At the r²SCAN+rVV10 level, Ba2 P2 Zn1 (space group Ibam) shows a 5p-projected electron count per Ba site in the occupied bands of 6.0, an occupied Ba 5p band center relative to the valence band maximum of -13.27 eV, a 3d-projected electron count per Zn site in the occupied bands of 10, an occupied Zn 3d band center relative to the valence band maximum of -6.91 eV, a 3p-projected electron count per P site in the occupied bands of 4.9 and an occupied P 3p band center relative to the valence band maximum of -1.62 eV.
According to r2SCAN meta-GGA, In1 Ni8 Sc3 (space group R3m) has a 3d-projected electron count per Sc site in the occupied bands of 2.0, an occupied Sc 3d band center relative to the Fermi level of -2.41 eV, a 3d-projected electron count per Ni site in the occupied bands of 8.9, an occupied Ni 3d band center relative to the Fermi level of -2.04 eV, a 5s-projected electron count per In site in the occupied bands of 1.3 and an occupied In 5s band center relative to the Fermi level of -6.73 eV.